DFT results

DFT (LDA) gives zinc blende ZnS with Ca on 16.7% of the cation sites (stress-free, one quasi-random Zn40Ca8S48 cell) (remark: not checked against measurements) a lattice constant a of 5.415 Å.

DFT-r2SCAN predicts that cubic rocksalt (B1) ZnO with lithium and aluminum substituting 4.17% and 4.17% of the cations, respectively (zero stress, one Zn₄₄Li₂Al₂O₄₈ special quasirandom structure (SQS)) (remark: not checked against measurements) has a lattice constant a of 4.251 Å.

DFT-r2SCAN gives Mg/Si co-substituted AlN in the layered hexagonal phase, kept flat, with cation-site fractions of 16.7% and 16.7%, respectively (εxx = εyy = -1% referred to the wurtzite phase's (0001) plane, one SQS realization, Al₃₂Mg₈Si₈N₄₈) (remark: not checked against measurements) a lattice constant a of 3.089 Å and a lattice constant c of 4.584 Å.

DFT-PBEsol gives cubic rocksalt (B1) GaN with magnesium and tin substituting 4.17% and 4.17% of the cations, respectively (zero stress, one Ga₄₄Mg₂Sn₂N₄₈ special quasirandom structure (SQS)) (remark: not checked against measurements) a lattice constant a of 4.243 Å.

DFT-PBEsol predicts that BaTiO₃ (perovskite, 8 f.u.) with 1 Bi-for-Ba and 1 Li-for-Ba substitutions (zero-stress geometry in P4mm, lowest-energy atomic arrangement found, axes chosen so that apc ≤ bpc ≤ cpc) (remark: not checked against measurements) has a lattice constant a of 3.924 Å, a lattice constant b of 3.924 Å, a lattice constant c of 4.108 Å, a volume per formula unit of 63.26 Å³ and a mean bond angle at the anions that join octahedra of 170.4 degrees.

DFT (LDA) gives layered hexagonal Zn₀.₆₇Mg₀.₃₃O, held flat, with La substituted on 12.5% of cation sites and 6.25% of cation sites left vacant for charge compensation (zero stress, one Zn₂₃Mg₁₆La₆O₄₈ special quasirandom structure (SQS)) (remark: not checked against measurements) a lattice constant a of 3.464 Å and a lattice constant c of 4.459 Å.

DFT (LDA) predicts that Zn/Sn co-substituted GaN in the layered hexagonal phase, kept flat, with cation-site fractions of 16.7% and 16.7%, respectively (zero stress, one Ga₃₂Zn₈Sn₈N₄₈ special quasirandom structure (SQS)) (remark: not checked against measurements) has a lattice constant a of 3.343 Å and a lattice constant c of 4.763 Å.

DFT (LDA) predicts that layered hexagonal (held flat) Al0.67Sc0.33N with As on 8.33% of the anion sites (stress-free, one quasi-random Al32Sc16N44As4 cell) (remark: not checked against measurements) has a lattice constant a of 3.481 Å and a lattice constant c of 4.327 Å.

DFT (LDA) predicts that rutile TiO₂ with 2 Al_Ti and 1 V_O per 8-f.u. cell ((001) film with in-plane lattice fixed to RuO₂, most favorable arrangement found, space group Cm, No. 8, a ≤ b in the ideal rutile frame) (remark: not checked against measurements; the film keeps a shear from its dopants' order) has a lattice constant a of 4.431 Å, a lattice constant b of 4.431 Å and a lattice constant c of 2.962 Å.

DFT-r2SCAN gives Ca/Ti co-substituted Al₀.₆₇Sc₀.₃₃N in the layered hexagonal phase, kept flat, with cation-site fractions of 8.33% and 8.33%, respectively (zero stress, one Al₂₄Sc₁₆Ti₄Ca₄N₄₈ special quasirandom structure (SQS)) (remark: not checked against measurements) a lattice constant a of 3.507 Å and a lattice constant c of 4.364 Å.

r²SCAN+rVV10 predicts that layered hexagonal (held flat) GaN with Mg on 16.7% of the cation sites and Ge on 16.7% of the cation sites (stress-free, one quasi-random Ga32Mg8Ge8N48 cell) (remark: not checked against measurements) has a lattice constant a of 3.343 Å and a lattice constant c of 4.571 Å.

DFT-r2SCAN predicts that Zn/Ti co-substituted AlN in the layered hexagonal phase, kept flat, with cation-site fractions of 8.33% and 8.33%, respectively (εxx = εyy = 0% referred to the wurtzite phase's (0001) plane, one SQS realization, Al₄₀Zn₄Ti₄N₄₈) (remark: not checked against measurements) has a lattice constant a of 3.141 Å and a lattice constant c of 4.477 Å.